Simulation summary

Formula; Symmetry; Functional; Result
Y2Sr2Ge2O; I4/mmm, No. 139; DFT (r2SCAN); "O quadrupolar coupling constant C_Q (absolute value) 0.995 MHz; frequency of the uppermost O NQR line 0.298 MHz"
ZnFe4Hf; F-43m, No. 216; DFT (r2SCAN); net spin moment 1.43 μ_B/atom